First-principles data

r²SCAN run on tetragonal Ba3O2(O2) [I4/mmm], (112) facet finished: surface energy σ = 0.51 J/m2
r²SCAN run on orthorhombic BaAu2SnSe4 (barium gold tin selenide) [C2221], (010) facet finished: surface energy σ = 0.31 J/m2
r²SCAN run on monoclinic Ba23HfN8F24 [Cm], (010) facet finished: surface energy σ = 0.98 J/m2
r²SCAN run on orthorhombic Mo-Ir-Pt compound MoIr5Pt3 [Imm2], (103) facet finished: surface energy σ = 2.34 J/m2
r²SCAN run on MoIrB [Pnma], (011) surface finished: surface energy σ = 2.55 J/m2
r²SCAN run on tetragonal MgHf2TiN4 (magnesium hafnium titanium nitride) [P4/mmm], (100) facet finished: surface energy σ = 1.51 J/m2
r²SCAN run on KBa7Sc4Nb4O24 [P-43m], (100) surface finished: surface energy σ = 1.07 J/m2
r²SCAN+rVV10 run on orthorhombic BaSb2Te4 [Pnma], (102) facet (remark: perhaps lowered by a distortion) finished: surface energy σ = 0.41 J/m2
r²SCAN run on Zr3Ti2Si3 [Pnma], (111) surface finished: surface energy σ = 1.92 J/m2
r²SCAN run on monoclinic Hf3Ti3C2N3 [Cm], (131) facet finished: surface energy σ = 1.81 J/m2
r²SCAN run on tetragonal Be2SiC2 [P42/nmc], (001) facet finished: surface energy σ = 1.74 J/m2
r²SCAN run on rhombohedral La2Ni2Se (lanthanum nickel selenide) [R-3m], (01-18) facet finished: surface energy σ = 0.91 J/m2
r²SCAN run on tetragonal Pt-Cu compound PtCu [P4/mmm], (201) facet finished: surface energy σ = 1.87 J/m2
r²SCAN+rVV10 run on Li2GaAlTe4 [I-4], (102) surface finished: surface energy σ = 0.49 J/m2
r²SCAN run on tetragonal Th3Ta2N7 (thorium tantalum nitride) [I4/mmm], (001) facet (remark: perhaps lowered by a distortion) finished: surface energy σ = 1.38 J/m2
r²SCAN run on tetragonal Ag5Ga6O12 (silver gallium oxide) [I-4], (100) facet finished: surface energy σ = 0.99 J/m2